First-principles data

With DFT (PBE), we obtain for Li$_2$PbMgP$_2$O$_8$ (space group P$\bar{3}$) (remark: doubtful) an average electron effective mass of 0.72 mₑ.
Calculations on InAl2GaO6 (space group R3) (+1% biaxial strain in the (0001) plane) with DFT (PBE) yield an average electron effective mass of 0.29 mₑ.
Calculations on K$_3$TaNb$_2$O$_9$ (space group Cm) with DFT (r2SCAN) yield an average electron effective mass of 0.49 mₑ.
With DFT (PBE), we obtain for Cu2AlGaO4 (space group P-3m1) an average electron effective mass of 0.51 mₑ.
With DFT (PBE), we obtain for LuTaO$_4$ (lutetium orthotantalate) (space group P2/c) (remark: doubtful) an average electron effective mass of 1.56 mₑ.
Calculations on Ba$_2$PbZrO$_6$ (space group P4/mmm) with vdW-DF yield an average electron effective mass of 0.29 mₑ.
Calculations on Pb$_2$AlNbO$_6$ (space group P4/mmm) with DFT (PBE) (remark: doubtful) yield an average electron effective mass of 0.41 mₑ.
With DFT (PBE), we obtain for cubic perovskite calcium metastannate (at 1.5 GPa) an average electron effective mass of 0.21 mₑ.
Calculations on MgCdPbGeO6 (space group R3) with DFT (r2SCAN) yield an average electron effective mass of 0.23 mₑ.
With DFT (PBE), we obtain for YScIn$_2$N$_4$ (space group C2) an average electron effective mass of 0.13 mₑ.
With vdW-DF-cx, we obtain for CsGeBrI2 (space group Pmm2) an average electron effective mass of 0.18 mₑ.
Calculations on fluorite-type MgF2 (space group Fm-3m) with DFT (PBEsol) yield an average electron effective mass of 0.50 mₑ.